First-principles data

[r2SCAN meta-GGA] a-In-Zn-O (cation ratio In:Zn = 5:1), In atom (neighbours O at 2.05, 2.05, 2.06 and 2.18 Å; nearest metal In at 3.16 Å; 2.43 Å from the defect) at an O vacancy (charge +2; the missing O was bonded to 4 In; nearest metals In at 2.4 Å, In at 2.4 Å, In at 2.5 Å, In at 2.6 Å and Zn at 3.7 Å) (remark: such values missed their lab check, which had only other elements; a learned potential made the glass): quadrupole coupling C_Q of ¹¹⁵In = 303 MHz, field-gradient asymmetry η = 0.15
[HSE06 hybrid DFT] Ge4S3Se (space group P-1, triclinic), chromium in an interstitial position, chemically ordered alloy (remark: a lower state may be missing; a less sure level; less sure for a partly filled d or f shell; a charge may not be stable; this method missed its lab check): transition level above valence band (+3/+2) = 0.18 eV, transition level below conduction band (+3/+2) = 1.45 eV
[rev-vdW-DF2] reaction CuO(iPr-amd)* → CuO* + iPr-amd* on Cu(111), iPr-amd: N,N'-diisopropylacetamidinate (remark: this method puts whole depositions too far uphill): reaction energy (each species adsorbed separately) = 0.77 eV
[LAK with a full core hole on r2SCAN geometries] amorphous In-Ga-Zn-O (In:Ga:Zn = 3:2:1), O atom (of a hydroxyl; neighbours Ga at 1.93 Å (which has 4 O), In at 2.33 Å (6 O), In at 2.60 Å (6 O); H at 0.973 Å; 0.97 Å from the defect) at interstitial H (charge +1; as a hydroxyl; nearest metals Ga at 2.4 Å, Zn at 2.7 Å, In at 2.7 Å, Ga at 2.8 Å and In at 3.2 Å) (remark: such values missed their lab check; a learned potential made the glass): shift of the onset of the O K-edge absorption (relative to the same atom without the defect) = 2.02 eV, shift of the centroid of the O K-edge absorption (relative to the same atom without the defect) = 0.78 eV
[PBEsol + Kubo-Greenwood] ruthenium (space group P6_3/mmc, hexagonal), random distribution of Br on the Ru sublattice, defect-to-lattice-site ratio 6.2:100, frozen ions, orientationally averaged: residual resistivity = 53.8 μΩ cm, residual resistivity per defect concentration = 8.6 μΩ cm per % of sites
[r2SCAN+rVV10] slab model of the antipolar orthorhombic Pbca Hf0.5Zr0.5O2 (100) surface (free-standing, 6 cation layers), indexing cell 10.0 × 5.2 × 5.1 Å, alternate-plane Hf/Zr order, adsorbate per face: 2 O as peroxide per 27 Å² (remark: not checked against measurements; the bare film is only metastable): energy change from the bare film (per O added as a peroxide, taking up O2, negative if favorable) = 0.072 eV, change in ionisation energy from the bare film (from the bulk band edge, mean of both faces) = 1.73 eV
[r2SCAN on r2SCAN+rVV10 geometries] amorphous silicon oxycarbide with 9% C and no H (modelled as Si42C10O64), reaction Si-O + HBr → Si-Br + H-O of one molecule with one Si-O bond, at one 1.66 Å bond picked as typical, with the attacked Si bonded to 3 O and 1 C, and the leaving O to 2 Si at an angle of 129° to the bond (remark: barely checked against measurements; the glass is a bond-switching model; probably about 0.2 eV too low, to judge by coupled cluster on molecules; the attacked bond doesn't fully break): transition-state energy (relative to the free gas and the empty glass) = 2.08 eV, activation barrier (from the molecule's lowest state beside the bond) = 2.14 eV
[rev-vdW-DF2] AP-stacked heterobilayer of GaSe-structured AlS over HfS2 with the AbC BaaB stacking sequence, site letters run upward, cations lowercase and anions uppercase, layers constrained to equal in-plane lattice constants (remark: not checked against measurements): energy relative to AbC AccA stacking = 12.43 meV per unit cell, interlayer spacing between the facing atomic planes = 3.122 Å, electrostatic potential step (vacuum above minus below) = 6.0 mV, interlayer shear mode of rigid layers = 14.8 cm-1, interlayer breathing mode of rigid layers = 36.4 cm-1
[r2SCAN+rVV10//rev-vdW-DF2] the reaction SiH3Cl* → SiH3* + Cl* on Si-terminated CoSi2(111) precovered with 6.3 CH2CHCH2 per nm², 1.12 nm² cell (remark: not checked against measurements; the surface itself rearranges; the layer rearranges into a higher form than its reference, and a lower one may exist; the search may have missed a lower arrangement of the layer): reaction energy (each species adsorbed separately) = 0.58 eV
[ωB97X-D3(BJ)] transition state of the gas-phase ligand exchange SiH(N(CH3)2)3 + BH3 → SiH2(N(CH3)2)2 + BH2N(CH3)2, reaction path with spin multiplicity 1: Si-N distance (breaking bond) = 2.51 Å, Si-N Mayer bond order (breaking bond) = 0.19, B-H distance (breaking bond) = 1.41 Å, B-H Mayer bond order (breaking bond) = 0.38, Si-H distance (forming bond) = 1.56 Å, Si-H Mayer bond order (forming bond) = 0.56
[r2SCAN meta-GGA] amorphous In-Ga-Zn-O (In:Ga:Zn = 2:1:1), Ga atom (bonded to 4 O; 3.74 Å from the defect) at an O vacancy holding one H (charge -1; as H on metal; the missing O was bonded to 1 Ga and 2 Zn; nearest metals Zn at 1.6 Å, Ga at 1.6 Å, Zn at 2.6 Å, Zn at 2.7 Å and Zn at 3.4 Å) (remark: not checked against measurements; a learned potential made the glass; it may ionize in a larger cell; metals trap two of the electrons, and in HSE06 such forms are almost never as stable as charge +1; without the cell's charged background, about 0.2 eV higher per unit of positive charge; with the core hole its sign may differ): initial-state Ga 1s binding-energy shift (relative to its element's mean in the defect-free film) = -0.25 eV, initial-state Ga 1s binding-energy shift (relative to the same atom without the defect) = -0.01 eV
[DFT-LDA] rock-salt-structured BaO with Ba-site Ca substitution (4 in 16 f.u.), single SQS, zero stress, space group P1, pseudocubic axes with a ≤ b ≤ c (remark: not checked against measurements; the cell is polar, so this may be a frozen ferroelectric's response; includes local shifts around the defects): ionic polarization from formal charges = 17.4 μC/cm²